First-principles data

- gas-phase reaction Ru(cyclo[CHCHCHCHN])(EtCp) + Si(NH2)4 → Ru(EtCp)(NH2) + Si(NH2)3(cyclo[NCHCHCHCH]), second reactant: a molecular model of an amino group; surface modeled: silicon nitride: transition-state theory with Eckart tunneling on ωB97M-V//ωB97X-D3(BJ) (remark: not checked against measurements; in ωB97M-V at 300 °C it's limited by the products' separation, so only an upper bound) log10 k<sub>HPL</sub> at 100 °C (k in cm³/molecule/s) -35.2, log10 k<sub>HPL</sub> at 200 °C (k in cm³/molecule/s) -29.4, log10 k<sub>HPL</sub> at 300 °C (k in cm³/molecule/s) -25.7, log10 k<sub>HPL</sub> at 400 °C (k in cm³/molecule/s) -23.5
- formation of Cr(OH)<sub>2</sub>Cl<sub>2</sub> from CrO<sub>2</sub>Cl<sub>2</sub> and H<sub>2</sub> via gas-phase addition: transition-state theory with Eckart tunneling on CCSD(T)//ωB97X-D3(BJ) (remark: not checked against measurements; a large T1 diagnostic; needs a change of spin, so may be far slower; may be far slower at low pressure; a path in another spin may be far faster; its basis overbinds saddles with such heavy atoms, so the barrier is probably too low) log10 of the high-pressure rate constant k<sub>∞</sub> (cm³ molecule⁻¹ s⁻¹) on the singlet potential energy surface at T = 100 °C -24.9, log10 of the high-pressure rate constant k<sub>∞</sub> (cm³ molecule⁻¹ s⁻¹) on the singlet potential energy surface at T = 200 °C -22.6, log10 of the high-pressure rate constant k<sub>∞</sub> (cm³ molecule⁻¹ s⁻¹) on the singlet potential energy surface at T = 300 °C -20.9, log10 of the high-pressure rate constant k<sub>∞</sub> (cm³ molecule⁻¹ s⁻¹) on the singlet potential energy surface at T = 400 °C -19.7
- the gas-phase protolysis SiBr4 + N2H4 → SiBr3NHNH2 + HBr: transition-state theory with Eckart tunneling on PBE0-D3(BJ)//ωB97X-D3(BJ) (remark: the same calculation in ωB97M-V missed its lab check on rates) log10 k<sub>HPL</sub> at 100 °C (k in cm³/molecule/s) -18.8, log10 k<sub>HPL</sub> at 200 °C (k in cm³/molecule/s) -17.8, log10 k<sub>HPL</sub> at 300 °C (k in cm³/molecule/s) -17.2, log10 k<sub>HPL</sub> at 400 °C (k in cm³/molecule/s) -16.7
- gas-phase formation of Ti(OOH)F<sub>3</sub> and HF from TiF<sub>4</sub> and H<sub>2</sub>O<sub>2</sub> by protonolysis: transition-state theory with Eckart tunneling on CCSD(T)//ωB97X-D3(BJ) (remark: the same calculation in ωB97M-V missed its lab check on rates; its basis overbinds saddles with such heavy atoms, so the barrier is probably too low) log10 k<sub>HPL</sub> at 100 °C (k in cm³/molecule/s) -16.6, log10 k<sub>HPL</sub> at 200 °C (k in cm³/molecule/s) -16.1, log10 k<sub>HPL</sub> at 300 °C (k in cm³/molecule/s) -15.7, log10 k<sub>HPL</sub> at 400 °C (k in cm³/molecule/s) -15.4
- gas-phase reaction of Ni(PF<sub>3</sub>)<sub>3</sub> with HI giving the oxidative-addition product NiHI(PF<sub>3</sub>)<sub>3</sub>: transition-state theory with Eckart tunneling on ωB97M-V//ωB97X-D3(BJ) (remark: this method missed its lab check on rates; in ωB97M-V at 300 °C it's limited by collisions, so only an upper bound; overstated, as the saddle lies below the reactants; may be far slower at low pressure) log10 k<sub>HPL</sub> at 100 °C (k in cm³/molecule/s) -9.6, log10 k<sub>HPL</sub> at 200 °C (k in cm³/molecule/s) -9.6, log10 k<sub>HPL</sub> at 300 °C (k in cm³/molecule/s) -9.7, log10 k<sub>HPL</sub> at 400 °C (k in cm³/molecule/s) -10.0
- gas-phase ligand exchange Nb((CH3)3CN)(N(CH3)2)3 + BH3 → NbH((CH3)3CN)(N(CH3)2)2 + BH2N(CH3)2: transition-state theory with Eckart tunneling on ωB97M-V//ωB97X-D3(BJ) (remark: not checked against measurements; in ωB97M-V at 300 °C it's limited by collisions, so only an upper bound; overstated, as the saddle lies below the reactants; a second search found a slower path, over a saddle) log10 k<sub>HPL</sub> at 100 °C (k in cm³/molecule/s) -9.2, log10 k<sub>HPL</sub> at 200 °C (k in cm³/molecule/s) -9.2, log10 k<sub>HPL</sub> at 300 °C (k in cm³/molecule/s) -9.1, log10 k<sub>HPL</sub> at 400 °C (k in cm³/molecule/s) -9.1
- gas-phase silylation reaction AlH(CH<sub>3</sub>)<sub>2</sub> + SiH<sub>2</sub>Cl<sub>2</sub> → Al(SiHCl<sub>2</sub>)(CH<sub>3</sub>)<sub>2</sub> + H<sub>2</sub>: transition-state theory with Eckart tunneling on ωB97M-V//ωB97X-D3(BJ) (remark: not checked against measurements) log10 k<sub>HPL</sub> at 100 °C (k in cm³/molecule/s) -29.4, log10 k<sub>HPL</sub> at 200 °C (k in cm³/molecule/s) -26.3, log10 k<sub>HPL</sub> at 300 °C (k in cm³/molecule/s) -24.3, log10 k<sub>HPL</sub> at 400 °C (k in cm³/molecule/s) -22.8
- gas-phase reaction HCl + Si(NH2)3 → H + SiCl(NH2)3, second reactant: a molecular model of a K centre, which is a threefold Si with an unpaired electron; surface modeled: silicon nitride: transition-state theory with Eckart tunneling on r²SCAN-D4//ωB97X-D3(BJ) (remark: not checked against measurements) log10 k<sub>HPL</sub> at 100 °C (k in cm³/molecule/s) -15.2, log10 k<sub>HPL</sub> at 200 °C (k in cm³/molecule/s) -14.7, log10 k<sub>HPL</sub> at 300 °C (k in cm³/molecule/s) -14.4, log10 k<sub>HPL</sub> at 400 °C (k in cm³/molecule/s) -14.1
- the gas-phase abstraction MoOF4 + CH3 → MoOF3 + CH3F: transition-state theory with Eckart tunneling on CCSD(T)//ωB97X-D3(BJ) (remark: not checked against measurements; its basis overbinds saddles with such heavy atoms, so the barrier is probably too low) log10 k<sub>HPL</sub> at 100 °C (k in cm³/molecule/s) -22.0, log10 k<sub>HPL</sub> at 200 °C (k in cm³/molecule/s) -19.9, log10 k<sub>HPL</sub> at 300 °C (k in cm³/molecule/s) -18.5, log10 k<sub>HPL</sub> at 400 °C (k in cm³/molecule/s) -17.5
- gas-phase formation of ZnH(CH<sub>3</sub>) and CH<sub>3</sub>SiH<sub>2</sub>SiH<sub>3</sub> from Zn(CH<sub>3</sub>)<sub>2</sub> and Si<sub>2</sub>H<sub>6</sub> via ligand exchange: transition-state theory with Eckart tunneling on CCSD(T)//ωB97X-D3(BJ) (remark: not checked against measurements; its basis overbinds saddles with such heavy atoms, so the barrier is probably too low) log10 k<sub>HPL</sub> at 100 °C (k in cm³/molecule/s) -33.6, log10 k<sub>HPL</sub> at 200 °C (k in cm³/molecule/s) -29.4, log10 k<sub>HPL</sub> at 300 °C (k in cm³/molecule/s) -26.7, log10 k<sub>HPL</sub> at 400 °C (k in cm³/molecule/s) -24.8
- gas-phase protolysis NiCp2 + HI → NiCpI + CpH: transition-state theory with Eckart tunneling on ωB97M-V//ωB97X-D3(BJ) (remark: this method missed its lab check on rates) log10 k<sub>HPL</sub> at 100 °C (k in cm³/molecule/s) -23.2, log10 k<sub>HPL</sub> at 200 °C (k in cm³/molecule/s) -21.0, log10 k<sub>HPL</sub> at 300 °C (k in cm³/molecule/s) -19.5, log10 k<sub>HPL</sub> at 400 °C (k in cm³/molecule/s) -18.4
- gas-phase formation of BHCl<sub>2</sub> and SiHCl<sub>3</sub> from BCl<sub>3</sub> and SiH<sub>2</sub>Cl<sub>2</sub> via ligand exchange: transition-state theory with Eckart tunneling on PW6B95-D3(BJ)//ωB97X-D3(BJ) (remark: not checked against measurements) log10 k<sub>HPL</sub> at 100 °C (k in cm³/molecule/s) -27.1, log10 k<sub>HPL</sub> at 200 °C (k in cm³/molecule/s) -24.5, log10 k<sub>HPL</sub> at 300 °C (k in cm³/molecule/s) -22.7, log10 k<sub>HPL</sub> at 400 °C (k in cm³/molecule/s) -21.5
- gas-phase abstraction reaction of H atoms with Al(CH<sub>3</sub>)<sub>3</sub> to give Al(CH<sub>2</sub>)(CH<sub>3</sub>)<sub>2</sub> and H<sub>2</sub>: transition-state theory with Eckart tunneling on PW6B95-D3(BJ)//ωB97X-D3(BJ) log10 k<sub>HPL</sub> at 100 °C (k in cm³/molecule/s) -12.8, log10 k<sub>HPL</sub> at 200 °C (k in cm³/molecule/s) -12.2, log10 k<sub>HPL</sub> at 300 °C (k in cm³/molecule/s) -11.8, log10 k<sub>HPL</sub> at 400 °C (k in cm³/molecule/s) -11.5
- gas-phase oxidative addition MoCp2 + CH4 → MoH(CH3)Cp2: transition-state theory with Eckart tunneling on PW6B95-D3(BJ)//ωB97X-D3(BJ) (remark: the same calculation in ωB97M-V missed its lab check on rates; needs a change of spin, so may be far slower; may be far slower at low pressure) log10 of the high-pressure rate constant k<sub>∞</sub> (cm³ molecule⁻¹ s⁻¹) on the singlet potential energy surface at T = 100 °C -22.2, log10 of the high-pressure rate constant k<sub>∞</sub> (cm³ molecule⁻¹ s⁻¹) on the singlet potential energy surface at T = 200 °C -20.5, log10 of the high-pressure rate constant k<sub>∞</sub> (cm³ molecule⁻¹ s⁻¹) on the singlet potential energy surface at T = 300 °C -19.3, log10 of the high-pressure rate constant k<sub>∞</sub> (cm³ molecule⁻¹ s⁻¹) on the singlet potential energy surface at T = 400 °C -18.4
- gas-phase abstraction reaction of O atoms with SiH(CH<sub>3</sub>)<sub>3</sub> to give Si(CH<sub>3</sub>)<sub>3</sub> and OH: transition-state theory with Eckart tunneling on PW6B95-D3(BJ)//ωB97X-D3(BJ) (remark: a lower saddle may exist) log10 k<sub>HPL</sub> at 100 °C (k in cm³/molecule/s) -9.5, log10 k<sub>HPL</sub> at 200 °C (k in cm³/molecule/s) -9.7, log10 k<sub>HPL</sub> at 300 °C (k in cm³/molecule/s) -9.9, log10 k<sub>HPL</sub> at 400 °C (k in cm³/molecule/s) -10.1
- gas-phase reaction Mo(cyclo[CH2CHCHCHCHCHCH])(CO)2 + Si(OH)(NH2)3 → MoH(cyclo[CH2CHCHCHCHCHCH])(OSi(NH2)3)(CO)2, second reactant: a molecular model of a silanol on nitride; surface modeled: silicon nitride: transition-state theory with Eckart tunneling on PBE0-D3(BJ)//ωB97X-D3(BJ) (remark: not checked against measurements) log10 k<sub>HPL</sub> at 100 °C (k in cm³/molecule/s) -16.8, log10 k<sub>HPL</sub> at 200 °C (k in cm³/molecule/s) -16.8, log10 k<sub>HPL</sub> at 300 °C (k in cm³/molecule/s) -16.7, log10 k<sub>HPL</sub> at 400 °C (k in cm³/molecule/s) -16.7
- gas-phase silylation TiCpCl3 + Si2H6 → Ti(SiH3)CpCl2 + SiH3Cl: transition-state theory with Eckart tunneling on PBE0-D3(BJ)//ωB97X-D3(BJ) (remark: not checked against measurements) log10 k<sub>HPL</sub> at 100 °C (k in cm³/molecule/s) -42.1, log10 k<sub>HPL</sub> at 200 °C (k in cm³/molecule/s) -36.6, log10 k<sub>HPL</sub> at 300 °C (k in cm³/molecule/s) -33.0, log10 k<sub>HPL</sub> at 400 °C (k in cm³/molecule/s) -30.4
- gas-phase formation of SiHI(CH<sub>3</sub>)<sub>2</sub> and CH<sub>4</sub> from SiH(CH<sub>3</sub>)<sub>3</sub> and HI by protonolysis: transition-state theory with Eckart tunneling on ωB97M-V//ωB97X-D3(BJ) (remark: this method missed its lab check on rates) log10 k<sub>HPL</sub> at 100 °C (k in cm³/molecule/s) -32.5, log10 k<sub>HPL</sub> at 200 °C (k in cm³/molecule/s) -28.4, log10 k<sub>HPL</sub> at 300 °C (k in cm³/molecule/s) -25.7, log10 k<sub>HPL</sub> at 400 °C (k in cm³/molecule/s) -23.8
- gas-phase formation of IrClF<sub>5</sub> and TiCl<sub>3</sub>F from IrF<sub>6</sub> and TiCl<sub>4</sub> via ligand exchange: transition-state theory with Eckart tunneling on PBE0-D3(BJ)//ωB97X-D3(BJ) (remark: not checked against measurements; strong spin-orbit coupling is left out) log10 k<sub>HPL</sub> at 100 °C (k in cm³/molecule/s) -27.4, log10 k<sub>HPL</sub> at 200 °C (k in cm³/molecule/s) -24.4, log10 k<sub>HPL</sub> at 300 °C (k in cm³/molecule/s) -22.5, log10 k<sub>HPL</sub> at 400 °C (k in cm³/molecule/s) -21.1
- the gas-phase reaction MoO2Cl2 + C6H5OH → MoO2(OC6H5)Cl + HCl, second reactant: a molecular model of a phenolic hydroxyl; surface modeled: an oxidised carbon mask, or a resist: transition-state theory with Eckart tunneling on PBE0-D3(BJ)//ωB97X-D3(BJ) (remark: not checked against measurements) log10 k<sub>HPL</sub> at 100 °C (k in cm³/molecule/s) -20.7, log10 k<sub>HPL</sub> at 200 °C (k in cm³/molecule/s) -19.6, log10 k<sub>HPL</sub> at 300 °C (k in cm³/molecule/s) -18.9, log10 k<sub>HPL</sub> at 400 °C (k in cm³/molecule/s) -18.3
- gas-phase formation of GaH(CH<sub>3</sub>)<sub>2</sub> and Si(CH<sub>3</sub>)<sub>4</sub> from Ga(CH<sub>3</sub>)<sub>3</sub> and SiH(CH<sub>3</sub>)<sub>3</sub> via ligand exchange: transition-state theory with Eckart tunneling on r²SCAN-D4//ωB97X-D3(BJ) (remark: not checked against measurements) log10 k<sub>HPL</sub> at 100 °C (k in cm³/molecule/s) -30.5, log10 k<sub>HPL</sub> at 200 °C (k in cm³/molecule/s) -27.3, log10 k<sub>HPL</sub> at 300 °C (k in cm³/molecule/s) -25.2, log10 k<sub>HPL</sub> at 400 °C (k in cm³/molecule/s) -23.7
- gas-phase abstraction Pt(MeCp)(CH3)3 + H → Pt(cyclo[C(CH2)CHCHCHCH])(CH3)3 + H2: transition-state theory with Eckart tunneling on ωB97M-V//ωB97X-D3(BJ) (remark: not checked against measurements) log10 k<sub>HPL</sub> at 100 °C (k in cm³/molecule/s) -14.6, log10 k<sub>HPL</sub> at 200 °C (k in cm³/molecule/s) -13.8, log10 k<sub>HPL</sub> at 300 °C (k in cm³/molecule/s) -13.3, log10 k<sub>HPL</sub> at 400 °C (k in cm³/molecule/s) -12.9
- gas-phase reaction Si(CH3)3(OCH3) + HOSiH2OSiH2OH → Si(CH3)3(OSiH2OSiH2OH) + CH3OH, path: proton relay through the neighboring OH; second reactant: a molecular model of a pair of neighbouring silanols; surface modeled: silica: transition-state theory with Eckart tunneling on r²SCAN-D4//ωB97X-D3(BJ) (remark: not checked against measurements; the direct proton transfer may be lower) log10 k<sub>HPL</sub> at 100 °C (k in cm³/molecule/s) -32.8, log10 k<sub>HPL</sub> at 200 °C (k in cm³/molecule/s) -29.7, log10 k<sub>HPL</sub> at 300 °C (k in cm³/molecule/s) -27.6, log10 k<sub>HPL</sub> at 400 °C (k in cm³/molecule/s) -26.1
- ligand-exchange reaction Si(CH<sub>3</sub>)<sub>3</sub>(N(CH<sub>3</sub>)<sub>2</sub>) + Si<sub>2</sub>H<sub>6</sub> → SiH(CH<sub>3</sub>)<sub>2</sub>(N(CH<sub>3</sub>)<sub>2</sub>) + CH<sub>3</sub>SiH<sub>2</sub>SiH<sub>3</sub> in the gas phase: transition-state theory with Eckart tunneling on ωB97M-V//ωB97X-D3(BJ) (remark: not checked against measurements) log10 k<sub>HPL</sub> at 100 °C (k in cm³/molecule/s) -54.7, log10 k<sub>HPL</sub> at 200 °C (k in cm³/molecule/s) -46.5, log10 k<sub>HPL</sub> at 300 °C (k in cm³/molecule/s) -41.2, log10 k<sub>HPL</sub> at 400 °C (k in cm³/molecule/s) -37.4
- gas-phase reaction WCl5 + Si(OH)(NH2)3 → W(OSi(NH2)3)Cl4 + HCl, second reactant: a molecular model of a silanol on nitride; surface modeled: silicon nitride: transition-state theory with Eckart tunneling on ωB97M-V//ωB97X-D3(BJ) (remark: not checked against measurements; overstated, as the saddle lies below the reactants; strong spin-orbit coupling is left out) log10 k<sub>HPL</sub> at 100 °C (k in cm³/molecule/s) -11.8, log10 k<sub>HPL</sub> at 200 °C (k in cm³/molecule/s) -12.5, log10 k<sub>HPL</sub> at 300 °C (k in cm³/molecule/s) -13.0, log10 k<sub>HPL</sub> at 400 °C (k in cm³/molecule/s) -13.3
- gas-phase reaction Hf(CH3O)(MeCp)2(CH3) + cyclo[NHSiH2NHSiH2] → Hf(cyclo[NSiH2NHSiH2])(MeCp)2(CH3) + CH3OH, second reactant: a molecular model of a silazane ring of two Si; surface modeled: silicon nitride: transition-state theory with Eckart tunneling on PW6B95-D3(BJ)//ωB97X-D3(BJ) (remark: not checked against measurements; a structure keeps a stray imaginary mode; part of the path wasn't followed, so the barrier may be higher) log10 k<sub>HPL</sub> at 100 °C (k in cm³/molecule/s) -22.9, log10 k<sub>HPL</sub> at 200 °C (k in cm³/molecule/s) -21.7, log10 k<sub>HPL</sub> at 300 °C (k in cm³/molecule/s) -20.8, log10 k<sub>HPL</sub> at 400 °C (k in cm³/molecule/s) -20.1
- the gas-phase reaction MoOF4 + Si(OH)2(OSiH3)2 → Mo(OSi(OH)(OSiH3)2)(OH)F4, second reactant: a molecular model of a geminal silanol; surface modeled: silica: transition-state theory with Eckart tunneling on PBE0-D3(BJ)//ωB97X-D3(BJ) (remark: not checked against measurements) log10 k<sub>HPL</sub> at 100 °C (k in cm³/molecule/s) -26.9, log10 k<sub>HPL</sub> at 200 °C (k in cm³/molecule/s) -24.8, log10 k<sub>HPL</sub> at 300 °C (k in cm³/molecule/s) -23.3, log10 k<sub>HPL</sub> at 400 °C (k in cm³/molecule/s) -22.3
- gas-phase formation of SiHBr<sub>3</sub> and SiH<sub>3</sub>SiH<sub>2</sub>Br from SiBr<sub>4</sub> and Si<sub>2</sub>H<sub>6</sub> via ligand exchange: transition-state theory with Eckart tunneling on PBE0-D3(BJ)//ωB97X-D3(BJ) (remark: not checked against measurements) log10 k<sub>HPL</sub> at 100 °C (k in cm³/molecule/s) -35.9, log10 k<sub>HPL</sub> at 200 °C (k in cm³/molecule/s) -31.3, log10 k<sub>HPL</sub> at 300 °C (k in cm³/molecule/s) -28.3, log10 k<sub>HPL</sub> at 400 °C (k in cm³/molecule/s) -26.2
- gas-phase silylation Ir(Me-amd)(CO)2 + SiH4 → Ir(SiH3)(CO)2 + HMe-amd, HMe-amd: N,N'-dimethylacetamidine, Me-amd: N,N'-dimethylacetamidinate: transition-state theory with Eckart tunneling on ωB97M-V//ωB97X-D3(BJ) (remark: not checked against measurements) log10 k<sub>HPL</sub> at 100 °C (k in cm³/molecule/s) -23.3, log10 k<sub>HPL</sub> at 200 °C (k in cm³/molecule/s) -20.9, log10 k<sub>HPL</sub> at 300 °C (k in cm³/molecule/s) -19.6, log10 k<sub>HPL</sub> at 400 °C (k in cm³/molecule/s) -18.6
- insertion GeH<sub>4</sub>(g) + SiCl<sub>2</sub>(g) → GeH<sub>3</sub>SiHCl<sub>2</sub>(g): transition-state theory with Eckart tunneling on r²SCAN-D4//ωB97X-D3(BJ) (remark: the same calculation in ωB97M-V missed its lab check on rates; may be far slower at low pressure) log10 k<sub>HPL</sub> at 100 °C (k in cm³/molecule/s) -22.1, log10 k<sub>HPL</sub> at 200 °C (k in cm³/molecule/s) -20.1, log10 k<sub>HPL</sub> at 300 °C (k in cm³/molecule/s) -18.8, log10 k<sub>HPL</sub> at 400 °C (k in cm³/molecule/s) -17.9
- gas-phase silylation reaction MoCl<sub>5</sub> + SiH<sub>4</sub> → Mo(SiH<sub>3</sub>)Cl<sub>4</sub> + HCl: transition-state theory with Eckart tunneling on CCSD(T)//ωB97X-D3(BJ) (ωB97X-V for some structures) (remark: not checked against measurements; its basis overbinds saddles with such heavy atoms, so the barrier is probably too low) log10 k<sub>HPL</sub> at 100 °C (k in cm³/molecule/s) -24.8, log10 k<sub>HPL</sub> at 200 °C (k in cm³/molecule/s) -22.4, log10 k<sub>HPL</sub> at 300 °C (k in cm³/molecule/s) -20.7, log10 k<sub>HPL</sub> at 400 °C (k in cm³/molecule/s) -19.5
- gas-phase reaction NH3 + Si(CH3)(OSiH3)3 → CH4 + Si(NH2)(OSiH3)3, second reactant: a molecular model of a methyl; surface modeled: a low-k organosilicate: transition-state theory with Eckart tunneling on PBE0-D3(BJ)//ωB97X-D3(BJ) (remark: not checked against measurements) log10 k<sub>HPL</sub> at 100 °C (k in cm³/molecule/s) -40.8, log10 k<sub>HPL</sub> at 200 °C (k in cm³/molecule/s) -35.1, log10 k<sub>HPL</sub> at 300 °C (k in cm³/molecule/s) -31.3, log10 k<sub>HPL</sub> at 400 °C (k in cm³/molecule/s) -28.5